First-principles data

crystal	symmetry	case	theory	remark	conduction-band effective mass [m₀]
KAgBr2	P-3m1	-	DFT (PBEsol)	-	0.29
Na3Li3P2	P3m1	-	r2SCAN meta-GGA	doubtful	0.43
ZrSnHf2Si2O12	C2	-	DFT-LDA	-	0.89
defect chalcopyrite zinc gallium selenide	-	-	SCAN	-	0.16
In2GaAlN4	P3m1	-	DFT (PBE)	-	0.09
HZO	P21	+1.6% (100) biaxial strain	revPBE	-	1.37
Cs2FeGaS4	C2	(001) in-plane biaxial strain of +3%, no out-of-plane cell relaxation	DFT-LDA	-	3.48
Mg2CdZn2O5	Imm2	-	r2SCAN+D3(BJ)-ATM	-	0.28
Rb2SBr3I3	R3m	+4.5% shear strain between [0001] and [1-100]	DFT-LDA	doubtful	0.21
HfSnSi2O8	I-4m2	lattice fixed to that of HfGeSi2O8	DFT (PBE)	-	0.43
cubic cesium tin tribromide	-	-	DFT (PBEsol)	doubtful: the gap is so narrow that the bands may be inverted	0.07
Al3BN4	Cmc21	-	r2SCAN meta-GGA	-	0.56